At the PBEsol on HSE06 geometries level, the (Fe$_{Ga}$ + Li$_{Ga}$) complex in beta-Ga$_2$O$_3$ in C2/m, No. 12 (0 charge state, spin-5/2, at Ga sites with 4 and 6 O neighbors at average distances of 1.84 and 2.00 Å respectively, near-C1 symmetry) (remark: not a gapped ground state in this method) shows a sum of Fe atomic spin populations of 3.16 electrons, a sum of Ga atomic spin populations of 0.04 electrons, a sum of Li atomic spin populations of 0.00 electrons and a sum of O atomic spin populations of 1.79 electrons.